Simulation summary

Task: estimate the rev-vdW-DF2 result for SnTaSe2 in No. 194.
Answer: computed band gap 0.00 eV